PBEsol+DMFT gives Fe2Ni3Pt2(100) surface (No. 12) (4.1 Å film) a computed band gap of 0.00 eV. vdW-DF2 predicts that the (110) surface of Y5CuIn4 (P4/mmm) (7.4 Å film) has a D(E) averaged from about 0.2 eV below to about 0.2 eV above E_F of 0.929 states/eV per atom. r2SCAN gives a neutral Al vacancy (site 7 of 7) in Al7P6As (R3m) (56-atom cell, from the pure elements) an energy of formation of 5.22 eV. v2-sregTM predicts that a two-dimensional structure of NbSe4Zr (No. 10) (1 layer) (remark: doubtful) has a work function of 5.18 eV. r2SCAN+rVV10 predicts that As4Ga2In3P(010) surface (No. 8) (8.3 Å film) (remark: doubtful: it includes the strain energy of another functional's geometry) has a surface energy γ of 0.74 J/m^2. r2SCAN gives a neutral Mo vacancy in V3Mo (Fm-3m) (32-atom cell) a D(E) averaged from about 0.4 eV below to about 0.4 eV above E_F of 1.335 states/eV per atom. PET-MAD-S 1.6 (machine-learned potential) predicts that AsCdPbSb (No. 24) has a volume per atom of 33.0 Å^3/atom. PBEsol+DMFT gives P substituting for O (site 1 of 5) in CoC14N2H18O5 (Pm) (1 in 5) a max. long-lived d moment (PM state) of 2.222 Bohr magnetons and a largest unscreened (instantaneous) d-shell local moment of 2.395 Bohr magnetons.